Computed values

optB88-vdW predicts that Ruddlesden–Popper Sn₂Ba₃O₇ (remark: doubtful) has a hole effective mass m_h* harmonically averaged over directions of 1.519 m_e.

r2SCAN predicts that HfSe₂ (space group I-42d) (remark: doubtful) has a hole effective mass m_h* harmonically averaged over directions of 2.112 m_e.

r2SCAN gives ZrHf₂SiO₈ (space group I-4m2) a hole effective mass m_h* harmonically averaged over directions of 2.820 m_e.

LDA predicts that ordered Hf₀.₅Zr₀.₅SSe (space group P3m1) ((0001) biaxial strain, ε = +2.4%) has a hole effective mass m_h* harmonically averaged over directions of 0.480 m_e, a strain energy per atom of 12.47 meV per atom and a half-trace of the in-plane stress tensor (compression negative) of 3.605 GPa.

PBEsol predicts that Y₃Si₆N₁₁ (space group P4bm) ((001) in-plane biaxial strain of +3%, no out-of-plane cell relaxation) has a hole effective mass m_h* harmonically averaged over directions of 1.915 m_e, a strain energy per atom of 24.45 meV per atom and a half-trace of the in-plane stress tensor (compression negative) of 10.67 GPa.

r2SCAN predicts that Al₂LuYO₆ (space group I-42m) (lattice fixed to that of LaLuAl₂O₆) (remark: doubtful) has a hole effective mass m_h* harmonically averaged over directions of 1.110 m_e.

PBE+D3(BJ) gives SeS₂ (space group C2) (remark: doubtful) a hole effective mass m_h* harmonically averaged over directions of 0.588 m_e.

PBEsol gives Ti₂ZrPb₃O₉ (space group Cmmm) (external pressure of 7.5 GPa) a hole effective mass m_h* harmonically averaged over directions of 0.429 m_e.

LDA predicts that Na₂S (space group P6₃/mmc) has a hole effective mass m_h* harmonically averaged over directions of 0.503 m_e.

RPBE predicts that Co₂CuLiO₄ (space group C2/m) (remark: doubtful) has a hole effective mass m_h* harmonically averaged over directions of 4.103 m_e.

r2SCAN predicts that AgLuSe₂ (space group P2₁2₁2₁) has a hole effective mass m_h* harmonically averaged over directions of 0.583 m_e.

PBE predicts that PbGeTi2O6 (space group P4/mmm) has a hole effective mass m_h* harmonically averaged over directions of 0.424 m_e.

PBE predicts that Ca₃PF₃ (space group Pm-3m) has a hole effective mass m_h* harmonically averaged over directions of 0.503 m_e, a polycrystalline shear modulus in the Voigt-Reuss-Hill approximation of 33.55 GPa, a polycrystalline Young's modulus (Hill) of 81.61 GPa, a single-crystal elastic constant C11 of 107.6 GPa and a single-crystal elastic constant C12 of 18.09 GPa.

PBE predicts that MgCaAsBr (space group Pmm2) (external pressure of 1 GPa) (remark: doubtful) has a hole effective mass m_h* harmonically averaged over directions of 1.954 m_e.

PBE gives a 2D sheet of ordered PbS₀.₅Se₀.₅ (remark: doubtful) a hole effective mass m_h* harmonically averaged over directions of 0.167 m_e.

PBE+rVV10L predicts that Ga₂YScN₄ (space group R3m) has a hole effective mass m_h* harmonically averaged over directions of 0.480 m_e.

PBEsol gives ordered Ga₀.₇₅Al₀.₂₅P₀.₇₅As₀.₂₅ (space group Cm) a hole effective mass m_h* harmonically averaged over directions of 0.199 m_e.

LDA predicts that Ti₂BiNaO₆ (space group R3) (external pressure of 4 GPa) has a hole effective mass m_h* harmonically averaged over directions of 1.695 m_e.

PBE predicts that Sn2Ge3SiN8 (space group Pm) (+1% biaxial strain in the (001) plane) (remark: doubtful) has a hole effective mass m_h* harmonically averaged over directions of 1.797 m_e.

PBEsol predicts that beta-NaS (space group P63/mmc) (at 2 GPa) has a hole effective mass m_h* harmonically averaged over directions of 0.870 m_e.

PBE gives Mn₂PbBaO₆ (space group P-6m2) a hole effective mass m_h* harmonically averaged over directions of 2.457 m_e and a largest local magnetic moment (spin contribution) of 2.723 μB.

vdW-DF-cx gives NbScPb₂O₆ (space group P4/mmm) (remark: doubtful) a hole effective mass m_h* harmonically averaged over directions of 0.456 m_e.

PBE+D3(BJ) gives alpha-Ga2O3 (space group R-3c) a hole effective mass m_h* harmonically averaged over directions of 1.406 m_e.

optB88-vdW gives W3MoS2Se6 (space group Pm) a hole effective mass m_h* harmonically averaged over directions of 0.889 m_e.

PBEsol gives CdCO3 (space group Pnma) (remark: doubtful) a hole effective mass m_h* harmonically averaged over directions of 2.163 m_e.

MS2 gives ordered Na₀.₅Li₀.₅MgF₃ (space group Amm2) (external pressure of 5 GPa) a hole effective mass m_h* harmonically averaged over directions of 2.211 m_e.

LDA gives orthorhombic MgSiN₂ (space group Pna2₁) a hole effective mass m_h* harmonically averaged over directions of 1.408 m_e.

LDA predicts that Na4SSe (space group P4/mmm) (-2% biaxial strain in the (001) plane) (remark: doubtful) has a hole effective mass m_h* harmonically averaged over directions of 0.746 m_e.

LDA predicts that ordered Cd₀.₅Zn₀.₅S (space group P3m1) ((11-20) biaxial strain, ε = +4.5%) has a hole effective mass m_h* harmonically averaged over directions of 0.396 m_e, a strain energy per atom of 31.40 meV per atom and a half-trace of the in-plane stress tensor (compression negative) of 5.172 GPa.

WC predicts that hexagonal La₂O₃ (space group P-3m1) ((10-10) in-plane biaxial strain of +1.5%, no out-of-plane cell relaxation) (remark: doubtful) has a hole effective mass m_h* harmonically averaged over directions of 1.645 m_e.

PBEsol predicts that MgPbSeTe (space group P3m1) has a hole effective mass m_h* harmonically averaged over directions of 0.500 m_e.

PBEsol predicts that ZrP2S6 (space group Fdd2) has a hole effective mass m_h* harmonically averaged over directions of 1.446 m_e.